r2SCAN+rVV10 run on bare tungsten(110), reaction Hf(NMe2)4 → C8H23HfN4* + H* (by C-H scission; Hf(NMe2)4 = tetrakis(dimethylamido)hafnium) at a full inhibitor layer of C6H6 (bound by C6H6 → C6H5* + ½ H2; 2.7 per nm²), 1.48 nm² cell (remark: not checked against measurements; a product has no bond to the surface, and might desorb) finished: reaction energy to the adsorbed products, relative to the separated reactants = 0.13 eV
harmonic transition-state theory on RPBE//rev-vdW-DF2 run on *C₂H₄ → *CH₂CH + *H over Rh(111) finished: log10 of the forward rate coefficient in s⁻¹ at 200 °C = 7.2, log10 of the forward rate coefficient in s⁻¹ at 300 °C = 8.0, log10 of the forward rate coefficient in s⁻¹ at 400 °C = 8.7, log10 k_b (s⁻¹ per site, unit coverages) at 300 °C = 8.5, log10 of the reactive sticking probability at 300 °C = -3.9